Computed values

[r²SCAN+SOC] Ag2GeTeO6 [R3] (remark: The undoped crystal's own electrons and holes change the coefficient by 10 μV/K or more up to 10¹⁸ per cm³ at 600 K and up to 10¹⁹ at 900 K, and the second set's often at heavier doping and lower temperature too. Those values, of which some even have their sign reversed, hang on the gap, and on giving electrons and holes the same relaxation time. r2SCAN usually makes a gap too narrow. HSE06 gives these bands a gap of 1.97 eV): Seebeck coefficient S of the undoped material at 600 K = -489 uV/K, Seebeck coefficient S of the undoped material at 900 K = -337 uV/K
[DFT-r2SCAN] ordered ZrSb₀.₅P₀.₅ [No. 194]: rms atomic displacement of zirconium per Cartesian direction at 298 K = 0.067 Å, rms atomic displacement of antimony per Cartesian direction at 298 K = 0.068 Å, rms atomic displacement of phosphorus per Cartesian direction at 298 K = 0.067 Å
[HSE06+SOC] SrZnSbF [No. 129]: Seebeck coefficient S of the undoped material at 300 K = -207 uV/K, Seebeck coefficient S of the undoped material at 600 K = -131 uV/K, Seebeck coefficient S of the undoped material at 900 K = -84 uV/K
[DFT-r2SCAN] BaCa₂WN₄ [No. 31] (remark: signs depend on the cell's orientation): piezoelectric coefficient e15 = 0.21 C/m², piezoelectric coefficient e24 = 0.37 C/m², piezoelectric coefficient e31 = 0.54 C/m², piezoelectric coefficient e32 = 0.37 C/m², piezoelectric coefficient e33 = -0.68 C/m²
[r²SCAN+SOC] zirconium sulphate (Zr(SO₄)₂) [No. 62], electrons: Seebeck coefficient S at T = 600 K and doping concentration 1e+18 cm⁻³ = -736 uV/K, Seebeck coefficient S at T = 600 K and doping concentration 1e+19 cm⁻³ = -537 uV/K, Seebeck coefficient S at T = 600 K and doping concentration 1e+20 cm⁻³ = -339 uV/K, Seebeck coefficient S at T = 600 K and doping concentration 1e+21 cm⁻³ = -143 uV/K
[r²SCAN+SOC] LuBiO₃ [No. 62], electrons: peak relaxation-time-normalized power factor at 300 K = 16 ×10¹⁰ W/(m K² s), peak relaxation-time-normalized power factor at 600 K = 30 ×10¹⁰ W/(m K² s), peak relaxation-time-normalized power factor at 900 K = 36 ×10¹⁰ W/(m K² s)
[DFT-r2SCAN] HgZnS2 [Pna21]: NLO coefficient d_powder = 19.9 pm/V, maximum SHG coefficient d for parallel pump and harmonic polarizations = 37.8 pm/V, Miller coefficient = 0.101 pm/V
[r²SCAN+rVV10] LiHgPO4 [P-421m], at 300 K: cutoff frequency for 50% of the phonon heat transport = 50 cm^-1, cutoff frequency for 90% of the phonon heat transport = 142 cm^-1